With DFT (PBEsol), we obtain for rhombohedral Br6OsTl (R-3m) (uniaxial strain ∥ [11-20]: +1.5%, transverse dimensions constant) (remark: doubtful) a harmonic average of the effective mass of holes over crystal directions of 1.226 m0. With PET-OMat-S (machine-learned potential), we obtain for tetragonal CrSn3 (I4/mmm) a mean atomic volume of 25 Å^3/atom. Calculations on monoclinic ordered Cs0.5K0.5ZnSb0.75P0.25 (Cm) (+1.6% [001] uniaxial strain) with HSE06 hybrid DFT yield a maximum first-shell Cs–neighbour separation r_max of 4.576 Å and a mean lateral strain ε_lat of -0.284 %. With HSE06 hybrid DFT, we obtain for Zn6Hg2S6TeSe (Imm2) an a-axis length of 8.005 Å, a unit cell dimension b of 8.029 Å, a lattice parameter c of 11.37 Å, a density of 5.419 g/cm3, an average distance from each atom to its closest neighbor of 2.397 Å and a shortest Te–neighbor distance in the first coordination shell of 2.592 Å.